Simulation summary

Q: What does r2SCAN+U give for orthorhombic strontium cobaltite [Pna2₁]?
A: The formation enthalpy is -1.9 eV per atom.

Q: What does r2SCAN meta-GGA give for orthorhombic Ca₅YZn₆ [Cmmm]?
A: The NN Y–Zn separation is 3.06 Å and the NN Ca–Zn separation is 3.10 Å.

Task: estimate the r2SCAN meta-GGA result for ScTa2C3 [Immm].
Answer: imaginary dielectric function ε_2 (interband only) at 0.5 eV 23, imaginary dielectric function ε_2 (interband only) at 0.75 eV 12, imaginary dielectric function ε_2 (interband only) at 1 eV 17, imaginary dielectric function ε_2 (interband only) at 1.25 eV 10, imaginary dielectric function ε_2 (interband only) at 1.5 eV 7.2 and imaginary dielectric function ε_2 (interband only) at 2 eV 6.9

Q: What does HSE06 hybrid DFT give for monoclinic NaCuInCl₆ [C2]?
A: The calculated direct gap E_g^dir is 2.91 eV.

Task: estimate the r2SCAN meta-GGA result for YSi [Pnma].
Answer: Si–Si nearest-neighbor distance 2.48 Å and NN Y–Si separation 2.95 Å

Task: estimate the r2SCAN+rVV10 result for Ca4Mg[B4O6(OH)6](CO3)2 [C2/m].
Answer: E(VB) − E(VB−1) 0.03 eV

Task: estimate the r2SCAN meta-GGA result for Ba8RhPtAg2 [P2/m].
Answer: density 4.76 g/cm^3

Q: What does r2SCAN meta-GGA give for orthorhombic RbRhNp₂S₄ [Cmcm]?
A: The principal EFG component V_zz at the Rb site is -2.67 ×10²¹ V/m², the Rb quadrupolar asymmetry parameter η_Q is 0.51, the magnitude of e²qQ/h at the Rb site is 8.60 MHz, the highest zero-field quadrupole resonance frequency of the Rb nuclei is 4.48 MHz, the principal EFG component V_zz at the Rh site is -8.79 ×10²¹ V/m² and the Rh quadrupolar asymmetry parameter η_Q is 0.75.

Task: estimate the r2SCAN meta-GGA result for orthorhombic CaCo₅As₃ [Cmcm].
Answer: V/N 14 Å³/atom

Task: estimate the r2SCAN meta-GGA result for monoclinic Pd₈Pt₂Bi [C2/m].
Answer: Pd 4d contribution to N(E_F) in states per eV per Pd atom 0.98, Pt 5d contribution to N(E_F) in states per eV per Pt atom 1.64, Bi 6s contribution to N(E_F) in states per eV per Bi atom 0.11 and Bi 6p contribution to N(E_F) in states per eV per Bi atom 0.25

Q: What does r2SCAN meta-GGA give for monoclinic Ti₂Pd₃Au₂ [C2/m]?
A: The elastic stiffness C11 is 236 GPa, the elastic stiffness C12 is 158 GPa, the elastic stiffness C13 is 109 GPa, the elastic stiffness C22 is 218 GPa, the elastic stiffness C23 is 131 GPa and the elastic stiffness C33 is 259 GPa.

Q: What does r2SCAN+U give for Y2MnPdO6 [P21/c]?
A: The J_s is 0.51 T.